{"compound": "amorphous InGaZnO4", "system": "Ga atom (bonded to 4 O; 3.60 Å from the defect) at an O vacancy holding two H (charge +2; as one H on metal and a hydroxyl; the missing O was bonded to 1 In, 1 Ga and 1 Zn; nearest metals Ga at 1.8 Å, In at 2.4 Å, Zn at 2.5 Å, Zn at 3.0 Å and Ga at 3.6 Å)", "method": "LAK on r²SCAN geometries", "remark": "such values missed their lab check; a learned potential made the glass", "C_Q(⁷¹Ga) [MHz]": -15.4}
{"compound": "amorphous oxide with a metal composition of In:Ga:Zn = 4:2:3", "system": "Ga atom (bonded to 4 O; 3.65 Å from the defect) at an O vacancy holding one H (charge -1; as H on metal; the missing O was bonded to 2 In and 1 Ga; nearest metals Ga at 1.7 Å, In at 2.1 Å, Zn at 2.7 Å, In at 3.4 Å and Zn at 3.5 Å)", "method": "r²SCAN", "remark": "such values missed their lab check; a learned potential made the glass; it may ionize in a larger cell; metals trap two of the electrons, and in HSE06 such forms are almost never as stable as charge +1; includes a lasting rearrangement of the glass", "C_Q(⁷¹Ga) [MHz]": 15.7, "electric field gradient asymmetry parameter": 0.40}
{"compound": "amorphous In-Ga oxide (In:Ga = 1:1)", "system": "Ga atom (bonded to 4 O at 1.82 to 1.96 Å), defect-free, quenched sample 3", "method": "r²SCAN", "remark": "such values missed their lab check; a learned potential made the glass; the sign means little, as η is near 1", "C_Q(⁷¹Ga) [MHz]": 23.3, "electric field gradient asymmetry parameter": 0.93}
{"compound": "amorphous gallium-zinc oxide (2:1 Ga:Zn)", "system": "Ga atom (bonded to 5 O; 3.85 Å from the defect) at interstitial H (charge +1; as a hydroxyl; nearest metals Ga at 2.2 Å, Ga at 2.3 Å, Ga at 2.6 Å, Ga at 2.8 Å and Ga at 3.4 Å)", "method": "LAK on r²SCAN geometries", "remark": "such values missed their lab check; a learned potential made the glass", "C_Q(⁷¹Ga) [MHz]": 16.5}
{"compound": "amorphous In-Ga oxide (In:Ga = 3:1)", "system": "Ga atom (bonded to 4 O; 3.14 Å from the defect) at interstitial H (charge -1; as H on metal; nearest metals In at 1.8 Å, In at 1.9 Å, Ga at 3.1 Å, In at 3.2 Å and In at 3.4 Å)", "method": "r²SCAN", "remark": "such values missed their lab check; a learned potential made the glass; usually not the lowest form at this charge; includes a lasting rearrangement of the glass", "C_Q(⁷¹Ga) [MHz]": -11.0, "electric field gradient asymmetry parameter": 0.42}
{"compound": "amorphous oxide with a metal composition of In:Ga:Zn = 1:2:1", "system": "Ga atom (bonded to 4 O at 1.82 to 1.91 Å) (the lower in coupling of 2 such), pristine, quenched model 1", "method": "HSE06 on r²SCAN geometries", "remark": "such values missed their lab check; a learned potential made the glass", "C_Q(⁷¹Ga) [MHz]": 22.0}
{"compound": "amorphous In-Ga-Zn oxide (In:Ga:Zn = 1:3:6)", "system": "Ga atom (bonded to 4 O at 1.77 to 1.90 Å), defect-free, quenched sample 4", "method": "HSE06 on r²SCAN geometries", "remark": "such values missed their lab check; a learned potential made the glass", "C_Q(⁷¹Ga) [MHz]": -16.2}
{"compound": "amorphous oxide with a metal composition of In:Ga:Zn = 1:3:2", "system": "Ga atom (bonded to 5 O; 3.12 Å from the defect) at interstitial H (charge +1; as a hydroxyl; nearest metals Zn at 2.4 Å, In at 2.5 Å, In at 2.8 Å, Ga at 2.9 Å and Zn at 2.9 Å)", "method": "LAK on r²SCAN geometries", "remark": "such values missed their lab check; a learned potential made the glass; the sign means little, as η is near 1", "C_Q(⁷¹Ga) [MHz]": 12.2}
{"compound": "amorphous indium-gallium oxide (2:1 In:Ga)", "system": "Ga atom (bonded to 4 O at 1.80 to 1.89 Å) (the higher in coupling of 2 such), pristine, quenched model 1", "method": "LAK on r²SCAN geometries", "remark": "such values missed their lab check; a learned potential made the glass", "C_Q(⁷¹Ga) [MHz]": 19.1}
{"compound": "amorphous oxide with a metal composition of In:Ga:Zn = 3:2:1", "system": "Ga atom (bonded to 5 O at 1.87 to 2.08 Å), pristine, quenched model 1", "method": "HSE06 on r²SCAN geometries", "remark": "such values missed their lab check; a learned potential made the glass; the sign means little, as η is near 1", "C_Q(⁷¹Ga) [MHz]": -3.2}
{"compound": "amorphous oxide with a metal composition of In:Ga:Zn = 5:1:6", "system": "Ga atom (bonded to 4 O; 2.62 Å from the defect) at interstitial H (charge +1; as a hydroxyl; nearest metals Zn at 2.4 Å, Zn at 2.5 Å, In at 2.5 Å, Zn at 2.5 Å and Ga at 2.6 Å)", "method": "LAK on r²SCAN geometries", "remark": "such values missed their lab check; a learned potential made the glass", "C_Q(⁷¹Ga) [MHz]": 16.3}
{"compound": "Ga2O3 in the amorphous state", "system": "Ga atom (with a share of the trapped electrons; neighbours O at 1.90, 1.92 and 1.95 Å; nearest metal Ga at 2.51 Å; 1.22 Å from the defect) at an O vacancy (charge 0; the missing O was bonded to 3 Ga; nearest metals Ga at 1.2 Å, Ga at 1.9 Å, Ga at 2.5 Å, Ga at 3.3 Å and Ga at 3.4 Å)", "method": "r²SCAN", "remark": "such values missed their lab check; a learned potential made the glass; includes a lasting rearrangement of the glass", "C_Q(⁷¹Ga) [MHz]": -19.5, "electric field gradient asymmetry parameter": 0.71}